Calculated properties

Task: estimate the DFT (r2SCAN) result for interstitial B paired with Al substituting for Cu in Cu in Fm-3m (4.06 Å pair in a 108-site cell, 1 host atom common to both first shells, B–Cu coordination number 6) (remark: not checked against measurements; the lone B has another site of nearly the same energy; may not be converged with the k-mesh).
Answer: Eb (positive if bound) 0.008 eV